DFT results

1. CoSrAsO<sub>6</sub>(11-20) slab in P312, 4.9 Å slab: DFT (r2SCAN) E<sub>vac</sub> − E<sub>CBM</sub> 6.17 eV
2. Mo<sub>2</sub>P<sub>3</sub> in P-6m2, neutral Va<sub>Mo</sub>, 35-atom simulation cell, P-rich chemical potentials: hybrid DFT (HSE06) (remark: doubtful: it includes the strain energy of another functional's geometry) E<sub>form</sub> 2.83 eV
3. Hf3TiO8 in Pm, N substituting for O (site 4 of 8), 1 in 32: hybrid DFT (HSE06) unit-cell parameter a 5.530 Å, cell parameter along the b axis 3.298 Å, length of lattice vector c 6.397 Å, ⟨d⟩ from the doped site to its 14 NNs 2.508 Å, change in average atomic volume 0.297 %
4. HfBaAs<sub>2</sub> in P6<sub>3</sub>/mmc: PET-OMat-S (machine-learned potential) V/N 26.8 Å3/atom
5. Rb3Ag3SbSe8 in P1, middle pair: DFT (LDA) (remark: doubtful: it includes the strain energy of another functional's geometry) defect–defect interaction energy (negative if attractive) -0.148 eV
6. MoRh4Pt4 in I4/mmm: DFT (LDA) (remark: doubtful: it includes the strain energy of another functional's geometry) heat of formation -0.19 eV per atom
7. Pd<sub>10</sub>Mn(001) slab in C2/m, 11.8 Å slab: hybrid DFT (HSE06) total magnetic moment per atom 0.76 Bohr magnetons per atom
8. Ni<sub>2</sub>PdPtSi<sub>4</sub> in Pm: DFT (r2SCAN) V/N 13.5 Å3/atom
9. Pd<sub>2</sub>HfMg in Cmmm: HSE12 V/N 17.5 Å3/atom
10. CoTi<sub>3</sub>Zr<sub>3</sub>Se<sub>2</sub> in P-62m: DFT (PBEsol) calculated band gap 0.00 eV
11. ordered Hf<sub>0.5</sub>Ti<sub>0.5</sub>Rh<sub>3</sub> in P4/mmm, Mn<sub>Hf</sub>, sublattice concentration 1/4: DFT (r2SCAN) density of states N(E) averaged over approximately E<sub>F</sub> ± 0.4 eV 0.857 states/eV per atom, spin polarization near the Fermi level 3.97 %
12. beta-silicon nitride in P6<sub>3</sub>/m, Al<sub>Si</sub>, sublattice concentration 1/12: HSE03 (remark: doubtful) total magnetic moment per cell 0.500 μ_B, largest on-site spin moment 0.231 μ_B
13. IrFeTi<sub>2</sub>(110) slab in P4/mmm, 8.4 Å slab: DFT (PBEsol) total magnetic moment per atom 0.00 Bohr magnetons per atom
14. Na<sub>2</sub>FrP in Pmmn: DFT (PBEsol) V/N 31.7 Å3/atom
15. CuZr<sub>4</sub>Sc(110) slab in P4/mmm, 8.9 Å slab: DFT (r2SCAN) nearest-neighbor distance averaged over all atoms 2.880 Å, distance between the top and bottom atomic planes of the slab 7.012 Å, minimum nearest-neighbour distance 2.710 Å
16. LuH<sub>2</sub>O<sub>2</sub>Cl in Pnma, S<sub>Cl</sub>, sublattice concentration 1/8: DFT (PBEsol) total magnetic moment per cell 1 μ_B, largest on-site spin moment 0.554 μ_B
17. TiAlN in I-4m2, neutral Ti-on-Al antisite, 30-atom cell: HSEsol (remark: doubtful: the average over energy may be far from the value at the Fermi level itself, and can even change the other way) density of states N(E) averaged over approximately E<sub>F</sub> ± 0.4 eV 0.348 states/eV per atom
18. AlGa<sub>2</sub>N<sub>2</sub>As in Pm, neutral Va<sub>N</sub> (site 4 of 4), 24-site supercell: mTASK density of states N(E) averaged over approximately E<sub>F</sub> ± 0.4 eV 0.090 states/eV per atom
19. V<sub>3</sub>NbTa<sub>2</sub>N<sub>6</sub> in P-6: DFT (r2SCAN) density of states N(E) averaged over approximately E<sub>F</sub> ± 0.4 eV 0.243 states/eV per atom
20. silver chloride (AgCl) in P4<sub>2</sub>/mnm, (110) slab, 12.5 Å slab: DFT (PBEsol) (remark: doubtful: the cells may differ in a second way, such as a distortion that only some of them made, so their differences needn't come from the stated change) calculated band gap 1.45 eV [lab value: bulk AgCl (Fm-3m): band gap 3.2 eV (indirect)]
21. BaScCuSe3 in P21/m, Bi substituting for Se (next to 1 Cu and 2 Sc), 1 in 12: hybrid DFT (HSE06) (remark: doubtful: a missing or small moment may come from starting with too little spin, or none) calculated largest gap near E<sub>F</sub> 1.010 eV, calculated gap between the highest occupied and lowest unoccupied levels 0.000 eV
22. AlGaCu(100) slab in P4/nmm, 4.1 Å slab: optB88-vdW work function Φ 4.69 eV
23. AuNi<sub>3</sub>Sb<sub>8</sub>(0001) slab in R-3, 3.6 Å slab: hybrid DFT (HSE06) (remark: doubtful: it includes the strain energy of another functional's geometry) surface energy per unit area 0.50 J/m^2
24. ordered TiTa<sub>0.5</sub>Nb<sub>0.5</sub>N<sub>2</sub>(100) slab in I4/mmm, 8.6 Å slab: DFT (r2SCAN) surface energy per unit area 1.35 J/m^2
25. GaHg<sub>2</sub>AgSe<sub>4</sub> in I-42m, Tl<sub>Hg</sub>, sublattice concentration 1/8: DFT (PBEsol) substitution energy 0.36 eV
26. TaNb4VC3 in P3m1, O substituting for C (next to 3 Nb and 3 V), 1 in 12: hybrid DFT (HSE06) density of states N(E) averaged over approximately E<sub>F</sub> ± 0.4 eV 0.307 states/eV per atom
27. Ti<sub>5</sub>NbC<sub>6</sub> in P2/m, neutral Nb<sub>Ti</sub> (site 2 of 3), 24-site supercell: DFT (r2SCAN) mean outward relaxation of the nearest neighbours around the defect 0.019 Å, maximum host-atom displacement Δr<sub>max</sub> 0.022 Å
28. ordered RuNi<sub>3</sub>Si<sub>0.5</sub>Ge<sub>1.5</sub> in Pm: PET-OMat-S (machine-learned potential) K<sub>0</sub> 186 GPa
29. zinc selenide (ZnSe) in Fm-3m: HISS isotropic Poisson ratio (VRH) 0.269, polycrystalline longitudinal sound velocity 4.764 km/s, transverse acoustic velocity v<sub>T</sub> in polycrystalline form 2.679 km/s, θ<sub>D</sub> from elastic constants 334.2 K [lab value: ZnSe (F-43m): longitudinal speed of sound 4.27 km/s (298 K), transverse speed of sound 2.46 km/s, Debye temperature 273 K; ZnSe (sphalerite, F-43m): Poisson's ratio 0.28 (CVD material)]
30. CuBaPS<sub>4</sub>(100) slab in I-4, 13.5 Å slab: DFT (r2SCAN) VBM depth below vacuum 4.99 eV
31. BeInAlSe4 in I-4, neutral Be vacancy, 56-atom cell, from the pure elements: TM (remark: doubtful: it includes the strain energy of another functional's geometry) E<sub>form</sub> 2.93 eV
32. ordered Hf<sub>0.25</sub>Zr<sub>0.5</sub>Ti<sub>0.25</sub>N in C2/m, neutral Va<sub>Ti</sub>, 32-atom cell, μ<sub>i</sub> = μ<sub>i</sub>(pure element): optPBE-vdW (remark: doubtful: it includes the strain energy of another functional's geometry) E<sub>form</sub> 2.40 eV